Calculations on a nanosheet of SbVTe3Se with SevenNet-0 (machine-learned potential) yield a mixing enthalpy ΔH_mix with respect to SbVSe4 and SbVTe4 in the same 2D structure of -10.84 meV/atom.